Relaxed structures from a DFT study of these cases:
- a P vacancy with added H near the interface of pseudomorphic In0.5Ga0.5As on InP(001)
- a P vacancy near the interface of pseudomorphic In0.5Ga0.5As on InP(001)

They can include metastable forms and reference structures, such as a clean host or a free molecule. Learned potentials proposed many of the starting structures, and made any amorphous part.

A periodic cell (As56Ga24HIn72P40, charge +1), relaxed in r2SCAN:
193
Lattice="11.8138 0 0 0 11.8138 0 0 0 35.5036" pbc="T T T"
As 4.377 1.574 0.776
As 10.284 1.575 0.775
As 1.536 4.34 0.774
As 7.442 4.341 0.775
As 4.377 7.481 0.775
As 10.284 7.481 0.778
As 1.535 10.247 0.775
As 7.442 10.248 0.774
In 0 0.002 2.214
In 5.908 0.002 2.214
Ga 2.954 2.956 2.249
Ga 8.861 2.956 2.249
In 0.002 5.908 2.215
In 5.908 5.909 2.214
Ga 2.955 8.863 2.249
Ga 8.861 8.864 2.25
As 1.603 1.461 3.691
As 7.51 1.461 3.691
As 4.305 4.45 3.691
As 10.212 4.449 3.692
As 1.604 7.368 3.691
As 7.51 7.368 3.691
As 4.305 10.356 3.692
As 10.212 10.357 3.692
In -0.001 2.953 5.14
In 5.906 2.954 5.139
In -0.001 8.861 5.139
In 5.906 8.861 5.14
Ga 2.953 0.001 5.167
Ga 8.86 0.001 5.168
Ga 2.953 5.908 5.168
Ga 8.86 5.908 5.167
As 4.317 1.478 6.617
As 10.224 1.478 6.618
As 1.587 4.429 6.617
As 7.494 4.429 6.617
As 4.317 7.385 6.618
As 10.224 7.385 6.617
As 1.587 10.336 6.617
As 7.494 10.336 6.617
Ga 2.951 2.952 8.071
Ga 8.858 2.952 8.071
In 5.904 5.905 8.088
In 11.811 5.905 8.088
Ga 2.951 8.859 8.071
Ga 8.858 8.859 8.071
In 5.904 11.812 8.088
In 11.811 11.812 8.088
As 1.594 1.482 9.544
As 7.5 1.482 9.544
As 4.307 4.421 9.545
As 10.214 4.421 9.544
As 1.593 7.389 9.544
As 7.501 7.389 9.544
As 4.307 10.328 9.544
As 10.214 10.327 9.545
In 5.903 2.95 11.014
In 11.81 2.95 11.012
Ga 2.949 5.904 10.995
Ga 8.855 5.903 10.995
In 5.903 8.857 11.012
In 11.81 8.857 11.014
Ga 2.949 11.811 10.995
Ga 8.856 11.81 10.995
As 4.313 1.458 12.472
As 10.221 1.458 12.47
As 1.585 4.441 12.472
As 7.491 4.442 12.472
As 4.314 7.365 12.471
As 10.219 7.364 12.471
As 1.585 10.349 12.472
As 7.49 10.349 12.472
Ga 2.948 2.948 13.901
Ga 8.855 2.947 13.899
Ga 2.95 8.857 13.899
Ga 8.854 8.854 13.898
In 5.899 5.901 13.96
In 11.806 5.901 13.96
In 5.9 11.809 13.963
In 11.809 11.811 13.961
As 1.598 1.503 15.401
As 7.503 1.504 15.399
As 4.299 4.392 15.398
As 10.206 4.389 15.398
As 1.596 7.411 15.394
As 7.501 7.411 15.397
As 4.297 10.301 15.402
As 10.205 10.299 15.394
Ga 2.942 5.899 16.813
Ga 8.848 5.896 16.811
Ga 2.95 11.81 16.825
Ga 8.851 11.803 16.813
In 5.899 2.946 16.893
In 11.81 2.948 16.894
In 5.901 8.857 16.892
In 11.812 8.86 16.884
As 4.359 1.371 18.322
As 10.261 1.365 18.31
As 1.543 4.522 18.319
As 7.442 4.525 18.314
As 4.354 7.273 18.31
As 10.266 7.277 18.298
As 1.534 10.431 18.323
As 7.439 10.438 18.318
In 8.843 8.835 19.84
In 11.81 0.009 19.913
In 2.948 2.944 19.876
In 8.844 2.935 19.857
In 5.888 5.891 19.909
In 11.789 5.89 19.893
In 2.964 8.859 19.86
In 5.897 11.809 19.927
P 1.464 1.491 21.389
P 7.367 1.498 21.381
P 4.434 4.396 21.382
P 10.35 4.378 21.357
P 1.476 7.361 21.373
P 7.348 7.416 21.356
P 4.426 10.309 21.389
P 10.296 10.316 21.376
In 8.803 5.851 22.732
In 0.208 9.068 22.696
In 2.969 0.017 22.846
In 8.848 0.032 22.863
In 5.897 2.944 22.89
In 0.002 2.95 22.887
In 2.986 5.895 22.862
In 5.903 8.864 22.887
P 10.333 1.482 24.349
P 1.51 4.419 24.332
P 7.384 4.434 24.331
P 4.437 7.378 24.348
P 7.369 10.374 24.333
P 4.423 1.469 24.356
P 1.501 10.365 24.398
P 10.189 7.238 24.468
H 9.381 6.422 25.315
In 5.906 0.019 25.847
In 2.971 2.954 25.846
In 8.868 2.973 25.831
In 5.925 5.916 25.832
In 11.803 0.038 25.852
In 0.117 5.862 25.884
In 2.992 8.851 25.852
In 8.812 8.978 25.884
P 1.485 1.488 27.316
P 7.392 1.494 27.305
P 4.447 4.442 27.305
P 10.363 4.434 27.311
P 1.505 7.405 27.332
P 7.383 7.409 27.312
P 4.441 10.349 27.316
P 10.357 10.368 27.332
In 2.959 0.007 28.803
In 8.857 0.025 28.811
In 0.005 2.953 28.809
In 5.915 2.963 28.796
In 2.977 5.905 28.811
In 8.875 5.923 28.79
In 0.005 8.867 28.812
In 5.904 8.867 28.81
P 4.432 1.494 30.262
P 10.337 1.492 30.277
P 1.49 4.427 30.266
P 7.401 4.435 30.255
P 4.43 7.398 30.277
P 10.337 7.399 30.268
P 1.49 10.337 30.269
P 7.393 10.338 30.266
In 0.005 0.004 31.736
In 5.91 0.009 31.73
In 0.008 5.912 31.73
In 5.919 5.911 31.73
In 2.961 2.958 31.772
In 8.863 2.967 31.772
In 2.956 8.867 31.778
In 8.864 8.87 31.772
P 1.477 1.459 33.22
P 7.382 1.462 33.217
P 4.444 4.459 33.218
P 10.348 4.462 33.22
P 1.474 7.365 33.222
P 7.384 7.367 33.22
P 4.441 10.368 33.22
P 10.347 10.365 33.222
In 2.957 0.005 34.732
In 8.862 0.007 34.73
In 0.003 2.958 34.676
In 5.91 2.958 34.678
In 2.959 5.91 34.73
In 8.865 5.913 34.732
In 0.002 8.863 34.68
In 5.91 8.865 34.676

A periodic cell (As56Ga24HIn72P40, net moment 1 μB), relaxed in r2SCAN:
193
Lattice="11.8138 0 0 0 11.8138 0 0 0 35.5036" pbc="T T T"
As 4.378 1.583 0.78
As 10.292 1.585 0.787
As 1.541 4.345 0.78
As 7.45 4.36 0.79
As 4.393 7.493 0.791
As 10.287 7.489 0.779
As 1.542 10.259 0.786
As 7.447 10.254 0.779
In 0.006 0.01 2.223
In 5.91 0.009 2.215
In 0.004 5.915 2.215
In 5.917 5.922 2.23
Ga 2.956 2.961 2.254
Ga 8.865 2.965 2.255
Ga 2.96 8.871 2.255
Ga 8.865 8.87 2.253
As 1.606 1.468 3.7
As 7.512 1.467 3.694
As 4.307 4.456 3.696
As 10.216 4.458 3.697
As 1.606 7.373 3.694
As 7.518 7.379 3.704
As 4.309 10.364 3.697
As 10.214 10.363 3.697
In -0.001 2.959 5.146
In 5.906 2.957 5.144
In 0 8.864 5.144
In 5.907 8.867 5.148
Ga 2.954 0.005 5.174
Ga 8.86 0.005 5.172
Ga 2.953 5.912 5.172
Ga 8.863 5.913 5.175
As 4.318 1.482 6.622
As 10.224 1.481 6.621
As 1.587 4.434 6.621
As 7.494 4.433 6.62
As 4.317 7.388 6.621
As 10.226 7.389 6.623
As 1.587 10.34 6.62
As 7.495 10.341 6.622
In 5.902 0 8.094
In 11.809 0 8.094
Ga 2.949 2.954 8.076
Ga 8.855 2.954 8.076
In 5.902 5.906 8.093
In 11.809 5.906 8.094
Ga 2.949 8.861 8.075
Ga 8.856 8.861 8.077
As 1.591 1.484 9.546
As 7.498 1.484 9.545
As 4.304 4.421 9.546
As 10.211 4.421 9.546
As 1.59 7.391 9.545
As 7.497 7.391 9.546
As 4.304 10.328 9.546
As 10.211 10.328 9.547
In 5.897 2.947 11.018
In 11.804 2.949 11.02
Ga 2.942 5.903 10.998
Ga 8.851 5.903 11
In 5.897 8.855 11.02
In 11.804 8.855 11.019
Ga 2.945 11.81 11
Ga 8.85 11.81 10.999
As 4.308 1.455 12.473
As 10.213 1.455 12.47
As 1.578 4.443 12.472
As 7.485 4.439 12.469
As 4.304 7.362 12.469
As 10.215 7.361 12.472
As 1.578 10.348 12.47
As 7.485 10.349 12.471
Ga 2.939 2.946 13.903
Ga 8.846 2.944 13.903
Ga 2.938 8.852 13.903
Ga 8.846 8.852 13.902
In 5.888 5.893 13.96
In 11.799 5.898 13.97
In 5.892 11.804 13.97
In 11.799 11.804 13.964
As 1.586 1.501 15.391
As 7.495 1.501 15.398
As 4.289 4.386 15.398
As 10.194 4.385 15.396
As 1.587 7.409 15.398
As 7.487 7.403 15.385
As 4.288 10.292 15.397
As 10.198 10.294 15.394
Ga 2.935 5.894 16.823
Ga 8.832 5.894 16.813
Ga 2.933 11.803 16.817
Ga 8.845 11.801 16.821
In 5.889 2.94 16.9
In 11.795 2.938 16.894
In 5.887 8.838 16.891
In 11.796 8.85 16.9
As 4.342 1.359 18.308
As 10.256 1.361 18.314
As 1.521 4.516 18.308
As 7.43 4.519 18.315
As 4.343 7.268 18.316
As 10.236 7.273 18.298
As 1.523 10.431 18.313
As 7.435 10.411 18.298
In 2.928 2.933 19.863
In 8.84 2.936 19.868
In 5.882 5.887 19.922
In 11.768 5.889 19.892
In 2.928 8.848 19.868
In 8.841 8.847 19.873
In 5.884 11.776 19.894
In 11.794 11.8 19.927
P 7.362 1.447 21.339
P 1.405 7.402 21.335
P 1.45 1.486 21.379
P 4.407 4.384 21.368
P 10.321 4.394 21.369
P 7.355 7.391 21.372
P 4.419 10.296 21.369
P 10.322 10.3 21.38
In 5.882 2.886 22.823
In 2.876 5.89 22.774
In 8.833 5.89 22.829
In 2.937 11.793 22.831
In 8.838 11.798 22.837
In 11.787 2.942 22.874
In 5.884 8.837 22.872
In 11.791 8.845 22.879
P 4.405 1.448 24.331
P 10.313 1.458 24.335
P 7.378 4.349 24.263
P 1.457 4.426 24.329
P 4.324 7.368 24.258
P 10.304 7.361 24.341
P 1.467 10.333 24.334
P 7.369 10.324 24.34
In 5.729 5.739 25.606
In 0.027 0.032 25.808
In 2.924 2.931 25.806
In 8.84 2.937 25.817
In 11.801 5.901 25.818
In 2.931 8.845 25.816
In 8.953 8.958 25.81
In 5.895 11.806 25.819
H 6.873 6.886 26.759
P 1.475 1.481 27.315
P 7.373 1.464 27.3
P 4.385 4.389 27.298
P 10.324 4.425 27.296
P 1.458 7.379 27.299
P 4.422 10.325 27.295
P 10.4 10.403 27.316
P 7.724 7.727 27.668
In 2.962 0.008 28.785
In 8.872 0.02 28.793
In 0.004 2.966 28.784
In 5.908 2.956 28.769
In 2.951 5.913 28.77
In 0.015 8.877 28.792
In 8.971 5.888 28.897
In 5.885 8.975 28.895
P 4.434 1.497 30.263
P 10.34 1.505 30.27
P 1.49 4.436 30.262
P 7.389 4.425 30.261
P 4.423 7.396 30.26
P 10.405 7.416 30.333
P 1.499 10.342 30.27
P 7.409 10.408 30.333
In 0.01 0.015 31.723
In 5.915 5.92 31.723
In 5.916 0.063 31.77
In 2.961 2.966 31.757
In 8.868 2.97 31.773
In 0.058 5.921 31.77
In 2.965 8.873 31.773
In 8.875 8.879 31.78
P 1.48 1.468 33.219
P 4.443 4.466 33.219
P 10.357 4.47 33.225
P 7.385 7.372 33.22
P 4.447 10.379 33.225
P 10.358 10.381 33.232
P 7.394 1.495 33.258
P 1.509 7.381 33.258
In 2.958 0.012 34.73
In 8.873 0.016 34.74
In 0.007 2.963 34.677
In 5.91 2.986 34.695
In 2.981 5.916 34.749
In 8.869 5.92 34.729
In 0.011 8.877 34.686
In 5.915 8.874 34.675

A periodic cell (As56Ga24HIn72P40, net moment 1 μB), relaxed in r2SCAN:
193
Lattice="11.8138 0 0 0 11.8138 0 0 0 35.5036" pbc="T T T"
As 4.372 1.575 0.779
As 10.279 1.575 0.775
As 1.531 4.34 0.775
As 7.438 4.342 0.776
As 4.372 7.482 0.775
As 10.277 7.48 0.782
As 1.53 10.248 0.776
As 7.437 10.248 0.775
In 5.905 0.003 2.214
In 11.811 0.004 2.212
Ga 2.95 2.958 2.25
Ga 8.858 2.958 2.248
In 5.904 5.911 2.212
In 11.812 5.909 2.215
Ga 2.951 8.864 2.248
Ga 8.856 8.865 2.25
As 1.599 1.463 3.693
As 7.507 1.463 3.693
As 4.302 4.452 3.693
As 10.209 4.451 3.694
As 1.6 7.37 3.693
As 7.505 7.37 3.694
As 4.302 10.358 3.694
As 10.209 10.359 3.693
In 5.904 2.957 5.142
In 11.811 2.956 5.143
In 5.903 8.864 5.143
In 11.811 8.864 5.142
Ga 2.95 0.003 5.17
Ga 8.857 0.004 5.17
Ga 2.951 5.911 5.17
Ga 8.857 5.91 5.17
As 4.315 1.481 6.62
As 10.222 1.481 6.621
As 1.585 4.433 6.62
As 7.492 4.433 6.62
As 4.315 7.388 6.621
As 10.222 7.388 6.62
As 1.585 10.339 6.62
As 7.492 10.34 6.62
In 5.903 0.003 8.094
In 11.81 0.003 8.094
Ga 2.95 2.957 8.076
Ga 8.857 2.956 8.076
In 5.903 5.91 8.094
In 11.811 5.91 8.094
Ga 2.95 8.863 8.076
Ga 8.857 8.864 8.076
As 1.593 1.488 9.548
As 7.5 1.488 9.548
As 4.307 4.425 9.549
As 10.214 4.425 9.548
As 1.593 7.394 9.548
As 7.5 7.395 9.548
As 4.307 10.332 9.548
As 10.213 10.332 9.549
Ga 2.949 0.002 11.003
Ga 8.856 0.003 11.004
In 5.903 2.956 11.022
In 11.81 2.956 11.023
Ga 2.95 5.909 11.004
Ga 8.857 5.91 11.002
In 5.903 8.863 11.023
In 11.81 8.863 11.021
As 4.314 1.462 12.475
As 10.221 1.463 12.477
As 1.585 4.449 12.477
As 7.492 4.449 12.475
As 4.314 7.369 12.477
As 10.221 7.369 12.474
As 1.585 10.356 12.476
As 7.491 10.356 12.477
Ga 2.949 2.954 13.909
Ga 8.855 2.957 13.91
Ga 2.949 8.863 13.91
Ga 8.858 8.862 13.908
In 5.901 0.002 13.974
In 11.81 0.002 13.975
In 5.904 5.908 13.974
In 11.809 5.91 13.973
As 1.599 1.511 15.404
As 7.503 1.514 15.402
As 4.301 4.396 15.402
As 10.207 4.4 15.403
As 1.597 7.42 15.403
As 7.507 7.419 15.402
As 4.298 10.306 15.405
As 10.208 10.304 15.403
Ga 2.947 0 16.835
Ga 8.854 0.002 16.826
Ga 2.949 5.906 16.825
Ga 8.858 5.911 16.831
In 5.901 2.953 16.909
In 11.808 2.954 16.903
In 5.902 8.86 16.902
In 11.812 8.864 16.909
As 4.358 1.375 18.326
As 10.268 1.37 18.316
As 1.54 4.53 18.316
As 7.446 4.534 18.319
As 4.356 7.284 18.314
As 10.268 7.286 18.324
As 1.539 10.441 18.33
As 7.44 10.443 18.316
In 11.805 -0.001 19.939
In 8.854 2.945 19.866
In 2.943 2.953 19.882
In 0.011 5.916 19.923
In 5.893 5.906 19.918
In 2.95 8.858 19.885
In 8.861 8.877 19.871
In 5.9 11.811 19.933
P 1.463 1.5 21.39
P 7.368 1.505 21.378
P 4.434 4.404 21.379
P 10.354 4.396 21.358
P 1.467 7.408 21.391
P 7.36 7.423 21.359
P 4.431 10.312 21.39
P 10.335 10.314 21.392
In 8.864 0.019 22.835
In 8.793 5.846 22.759
In 2.966 5.917 22.834
In 5.876 2.93 22.887
In 11.811 2.959 22.893
In 11.766 8.816 22.926
In 5.906 8.864 22.893
In 2.935 11.801 22.851
P 10.33 1.477 24.347
P 1.51 4.434 24.333
P 7.354 4.409 24.327
P 4.426 7.382 24.347
P 7.377 10.38 24.333
P 4.404 1.456 24.35
P 1.468 10.337 24.351
P 10.048 7.101 24.626
H 9.209 6.264 25.478
In 0.013 0.018 25.824
In 5.9 0.018 25.835
In 2.964 2.954 25.834
In 8.86 2.966 25.823
In 5.913 5.914 25.823
In 2.964 8.88 25.823
In 0.092 5.852 25.894
In 8.797 8.961 25.895
P 1.478 1.487 27.313
P 7.385 1.489 27.306
P 4.437 4.44 27.306
P 10.351 4.408 27.332
P 1.505 7.404 27.322
P 7.352 7.403 27.332
P 4.435 10.347 27.313
P 10.352 10.374 27.323
In 2.953 0.006 28.788
In 8.855 0.019 28.801
In 11.81 2.936 28.812
In 5.908 2.961 28.787
In 2.965 5.908 28.801
In 8.863 5.916 28.778
In 5.882 8.863 28.812
In 11.811 8.865 28.79
P 4.425 1.492 30.262
P 10.327 1.481 30.289
P 1.483 4.424 30.265
P 7.392 4.431 30.26
P 4.414 7.394 30.289
P 10.33 7.397 30.261
P 1.482 10.334 30.264
P 7.384 10.336 30.265
In 5.904 0.008 31.723
In 0 5.911 31.72
In 5.911 5.909 31.727
In 0.001 11.809 31.733
In 2.954 2.958 31.764
In 8.855 2.964 31.768
In 2.942 8.868 31.774
In 8.858 8.867 31.761
P 1.471 1.457 33.22
P 7.374 1.46 33.221
P 4.437 4.457 33.221
P 10.342 4.462 33.22
P 1.463 7.363 33.225
P 7.379 7.366 33.22
P 4.434 10.368 33.221
P 10.34 10.36 33.225
In 2.952 0.006 34.729
In 8.857 0.005 34.726
In 5.904 2.957 34.676
In 11.812 2.958 34.671
In 2.952 5.91 34.726
In 8.86 5.913 34.728
In 5.905 8.865 34.671
In 11.808 8.861 34.679

A periodic cell (As56Ga24HIn72P40, charge +1), relaxed in HSE06:
193
Lattice="11.8138 0 0 0 11.8138 0 0 0 35.5036" pbc="T T T"
As 4.376 1.559 0.759
As 10.29 1.56 0.76
As 1.534 4.336 0.76
As 7.441 4.336 0.761
As 4.386 7.47 0.768
As 10.288 7.467 0.762
As 1.536 10.249 0.759
As 7.438 10.239 0.768
Ga 2.956 2.948 2.24
Ga 8.865 2.947 2.24
In 0.006 5.902 2.209
In 5.915 5.903 2.213
Ga 2.955 8.858 2.24
Ga 8.863 8.852 2.244
In 0.005 11.81 2.21
In 5.908 11.812 2.209
As 1.6 1.459 3.685
As 7.507 1.459 3.683
As 4.311 4.443 3.682
As 10.218 4.443 3.682
As 1.6 7.366 3.683
As 7.508 7.364 3.688
As 10.218 10.35 3.682
As 4.311 10.351 3.683
In 0.001 2.952 5.141
In 5.908 2.951 5.14
In 0.001 8.858 5.14
In 5.908 8.859 5.141
Ga 2.956 5.905 5.164
Ga 8.864 5.903 5.167
Ga 2.955 11.812 5.165
Ga 8.862 11.811 5.164
As 4.323 1.477 6.614
As 10.229 1.476 6.614
As 1.585 4.43 6.614
As 7.491 4.429 6.615
As 4.322 7.383 6.614
As 10.23 7.383 6.615
As 1.584 10.336 6.614
As 7.492 10.336 6.614
In 0 0 8.091
In 5.907 0 8.091
Ga 2.953 2.954 8.074
Ga 8.86 2.953 8.075
In 0 5.907 8.092
In 5.907 5.907 8.091
Ga 2.953 8.861 8.074
Ga 8.86 8.86 8.074
As 1.59 1.486 9.546
As 7.497 1.486 9.546
As 4.313 4.424 9.546
As 10.22 4.424 9.546
As 1.59 7.393 9.546
As 7.497 7.393 9.546
As 4.313 10.331 9.546
As 10.22 10.331 9.546
Ga 2.951 0.002 11.003
Ga 8.858 0.003 11.003
In 5.905 2.955 11.021
In 11.812 2.955 11.021
Ga 2.951 5.909 11.003
Ga 8.858 5.909 11.003
In 5.905 8.862 11.02
In 11.812 8.862 11.021
As 4.319 1.465 12.478
As 10.225 1.465 12.478
As 1.581 4.449 12.477
As 7.488 4.448 12.478
As 4.318 7.372 12.477
As 10.226 7.372 12.478
As 1.581 10.355 12.478
As 7.488 10.356 12.477
Ga 2.95 2.958 13.912
Ga 8.857 2.958 13.913
Ga 2.95 8.864 13.913
Ga 8.856 8.866 13.912
In 5.903 0.004 13.972
In 11.809 0.004 13.971
In 5.902 5.91 13.97
In 11.81 5.911 13.972
As 1.592 1.513 15.407
As 7.5 1.512 15.41
As 4.303 4.405 15.409
As 10.211 4.405 15.409
As 1.593 7.419 15.41
As 7.497 7.421 15.405
As 4.304 10.312 15.409
As 10.21 10.312 15.409
Ga 2.947 0.006 16.834
Ga 8.855 0.006 16.838
Ga 2.947 5.912 16.838
Ga 8.852 5.915 16.831
In 5.901 2.959 16.904
In 11.809 2.958 16.903
In 5.902 8.866 16.904
In 11.808 8.866 16.904
As 4.358 1.389 18.329
As 10.269 1.388 18.332
As 1.533 4.531 18.331
As 7.438 4.537 18.326
As 4.361 7.295 18.331
As 10.263 7.296 18.327
As 1.532 10.442 18.329
As 7.44 10.439 18.331
In 5.898 0.008 19.922
In 11.809 0.008 19.928
In 2.945 2.958 19.882
In 8.856 2.969 19.871
In 5.898 5.912 19.927
In 11.798 5.911 19.918
In 2.946 8.87 19.875
In 8.855 8.869 19.88
P 1.462 1.507 21.389
P 7.367 1.518 21.367
P 4.426 4.416 21.385
P 10.336 4.415 21.387
P 1.451 7.415 21.367
P 7.373 7.41 21.383
P 4.424 10.327 21.379
P 10.335 10.326 21.385
In 2.945 0.008 22.834
In 8.856 0.033 22.809
In 2.92 5.911 22.81
In 8.854 5.914 22.83
In 5.898 2.956 22.865
In 11.805 2.962 22.876
In 5.897 8.869 22.855
In 11.811 8.869 22.865
P 4.417 1.48 24.332
P 10.324 1.479 24.338
P 1.472 4.445 24.338
P 7.388 4.436 24.332
P 4.383 7.394 24.295
P 10.333 7.377 24.332
P 1.472 10.352 24.332
P 7.371 10.387 24.294
In 5.815 5.865 25.721
In 8.902 8.954 25.718
In 5.894 0.011 25.8
In 11.809 0.005 25.803
In 8.832 2.934 25.81
In 2.948 2.959 25.802
In 0.018 5.935 25.811
In 2.942 8.872 25.799
P 7.164 7.604 27.057
P 1.488 1.464 27.277
P 7.384 1.457 27.294
P 4.429 4.425 27.295
P 10.385 4.383 27.27
P 1.495 7.382 27.293
P 10.344 10.34 27.294
P 4.406 10.362 27.279
H 8.003 6.771 27.838
In 5.902 2.924 28.747
In 0.027 8.863 28.747
In 2.947 0.005 28.777
In 0.048 2.905 28.779
In 2.958 5.9 28.777
In 5.835 8.933 28.817
In 8.867 11.809 28.778
In 9.224 5.54 29.154
P 4.43 1.48 30.248
P 1.484 10.324 30.248
P 10.338 1.476 30.252
P 1.49 4.416 30.251
P 7.358 4.358 30.307
P 4.427 7.38 30.254
P 10.392 7.419 30.304
P 7.399 10.326 30.254
In 5.907 5.924 31.744
In 0.006 11.805 31.716
In 5.908 11.809 31.715
In 2.962 2.946 31.753
In 8.87 2.89 31.809
In 0.061 5.897 31.77
In 2.958 8.86 31.753
In 8.843 8.86 31.782
P 1.477 1.449 33.199
P 7.37 1.423 33.233
P 4.441 4.444 33.204
P 10.351 4.442 33.205
P 1.502 7.37 33.233
P 7.384 7.355 33.224
P 4.439 10.354 33.201
P 10.349 10.352 33.205
In 0.01 2.942 34.667
In 5.907 2.95 34.674
In 2.973 5.896 34.731
In 8.873 5.894 34.725
In 0.003 8.859 34.675
In 5.904 8.862 34.672
In 2.957 11.81 34.71
In 8.871 11.793 34.732

A periodic cell (As56Ga24HIn72P40, charge +1), relaxed in HSE06:
193
Lattice="11.8138 0 0 0 11.8138 0 0 0 35.5036" pbc="T T T"
As 4.368 1.557 0.762
As 10.279 1.558 0.759
As 1.523 4.333 0.762
As 7.432 4.336 0.76
As 4.371 7.465 0.76
As 10.273 7.464 0.764
As 1.525 10.245 0.759
As 7.43 10.238 0.765
Ga 2.948 2.947 2.239
Ga 8.856 2.948 2.236
In 5.903 5.902 2.206
In 11.809 5.901 2.207
Ga 2.949 8.856 2.236
Ga 8.853 8.852 2.242
In 5.902 11.808 2.207
In 11.81 11.81 2.207
As 1.593 1.456 3.684
As 7.501 1.456 3.681
As 4.305 4.441 3.682
As 10.211 4.441 3.683
As 1.594 7.363 3.681
As 7.498 7.361 3.686
As 4.304 10.348 3.683
As 10.212 10.348 3.682
In 5.904 2.95 5.136
In 11.81 2.95 5.138
In 5.903 8.857 5.138
In 11.811 8.857 5.136
Ga 2.95 5.904 5.162
Ga 8.857 5.902 5.163
Ga 2.95 11.81 5.163
Ga 8.857 11.81 5.161
As 4.32 1.474 6.613
As 10.226 1.474 6.614
As 1.582 4.427 6.613
As 7.488 4.426 6.614
As 4.319 7.381 6.614
As 10.227 7.381 6.613
As 1.582 10.333 6.614
As 7.489 10.334 6.613
Ga 2.952 2.952 8.072
Ga 8.859 2.951 8.072
In -0.001 5.905 8.088
In 5.905 5.905 8.088
Ga 2.952 8.858 8.072
Ga 8.859 8.859 8.072
In 5.906 11.812 8.088
In 11.813 11.812 8.088
As 1.591 1.482 9.545
As 7.498 1.482 9.545
As 4.314 4.422 9.546
As 10.221 4.422 9.545
As 1.591 7.389 9.545
As 7.498 7.389 9.545
As 4.314 10.329 9.545
As 10.221 10.329 9.545
Ga 2.954 0 11.001
Ga 8.861 0.001 11.001
In 0.001 2.954 11.018
In 5.908 2.954 11.018
Ga 2.954 5.907 11.001
Ga 8.861 5.907 11.001
In 0.001 8.861 11.017
In 5.908 8.861 11.018
As 4.324 1.463 12.477
As 10.23 1.463 12.477
As 1.586 4.446 12.477
As 7.493 4.445 12.477
As 4.323 7.37 12.477
As 10.231 7.37 12.476
As 1.586 10.352 12.477
As 7.493 10.353 12.477
Ga 2.956 2.956 13.91
Ga 8.863 2.956 13.911
Ga 2.957 8.863 13.911
Ga 8.865 8.865 13.909
In 0.003 0.002 13.968
In 5.91 0.002 13.969
In 0.002 5.91 13.969
In 5.908 5.908 13.969
As 1.601 1.51 15.407
As 7.507 1.51 15.409
As 4.311 4.402 15.409
As 10.219 4.403 15.409
As 1.601 7.416 15.409
As 7.509 7.418 15.403
As 4.312 10.31 15.409
As 10.22 10.31 15.41
Ga 2.958 0.006 16.834
Ga 8.866 0.007 16.835
Ga 2.956 5.909 16.835
Ga 8.864 5.915 16.831
In 0.006 2.958 16.901
In 5.91 2.955 16.902
In 0.007 8.866 16.902
In 5.916 8.864 16.898
As 4.369 1.386 18.333
As 10.282 1.387 18.332
As 1.545 4.527 18.333
As 7.449 4.535 18.324
As 4.377 7.291 18.324
As 10.28 7.293 18.329
As 1.546 10.439 18.331
As 7.452 10.439 18.33
In 0.012 0.012 19.927
In 5.909 0.003 19.922
In 2.958 2.957 19.886
In 8.873 2.975 19.866
In 0.002 5.909 19.922
In 5.904 5.904 19.922
In 2.975 8.872 19.867
In 8.873 8.873 19.872
P 1.477 1.505 21.395
P 7.373 1.529 21.36
P 4.44 4.413 21.393
P 10.349 4.418 21.391
P 1.5 7.4 21.361
P 7.384 7.411 21.368
P 4.445 10.322 21.391
P 10.353 10.326 21.386
In 2.963 0.008 22.843
In 8.873 0.062 22.787
In 2.956 5.907 22.841
In 8.841 5.909 22.816
In 0.061 8.873 22.827
In 0.007 2.964 22.881
In 5.908 2.956 22.879
In 5.909 8.841 22.855
P 4.432 1.472 24.346
P 10.338 1.478 24.341
P 1.484 4.445 24.346
P 7.398 4.439 24.338
P 4.426 7.385 24.338
P 10.389 7.354 24.289
P 1.492 10.351 24.342
P 7.365 10.405 24.285
In 9.224 9.226 25.456
In 0.05 0.05 25.815
In 5.907 0.027 25.846
In 2.947 2.948 25.816
In 8.868 2.959 25.819
In 5.83 5.829 25.776
In 0.025 5.908 25.847
In 2.959 8.867 25.819
H 7.994 7.987 26.726
P 1.49 1.491 27.316
P 7.386 1.495 27.299
P 4.404 4.403 27.316
P 10.344 4.43 27.297
P 1.494 7.387 27.299
P 4.433 10.342 27.297
P 10.39 10.389 27.328
P 7.161 7.159 27.527
In 8.834 0.021 28.789
In 5.896 2.941 28.795
In 11.809 2.95 28.79
In 2.941 5.895 28.796
In 0.021 8.834 28.788
In 2.95 11.809 28.791
In 8.9 5.816 28.876
In 5.819 8.9 28.873
P 4.418 1.473 30.261
P 10.327 1.477 30.255
P 1.472 4.416 30.261
P 7.37 4.381 30.297
P 4.385 7.372 30.296
P 10.333 7.391 30.26
P 1.475 10.324 30.255
P 7.39 10.331 30.26
In 5.898 5.897 31.743
In 11.811 5.899 31.731
In 5.9 11.81 31.73
In 11.807 11.806 31.72
In 2.946 2.945 31.76
In 8.856 2.922 31.785
In 2.923 8.856 31.784
In 8.855 8.854 31.766
P 1.464 1.447 33.205
P 7.369 1.436 33.225
P 4.424 4.439 33.214
P 10.336 4.442 33.208
P 1.453 7.353 33.225
P 7.374 7.357 33.21
P 4.427 10.351 33.208
P 10.337 10.353 33.207
In 5.899 2.945 34.673
In 11.81 2.946 34.666
In 2.946 5.898 34.722
In 8.856 5.899 34.717
In 5.899 8.855 34.668
In 11.8 8.856 34.676
In 2.947 11.809 34.715
In 8.857 11.799 34.726
